tetragonal AlW4Ta5 [P4/mmm] was studied in EAM (force field), where its volume per atom equals 17.1 A^3/atom. Within DFT (r2SCAN), hexagonal HCoOCl [P6_3mc] is found to have a volume per atom of 12.5 A^3/atom.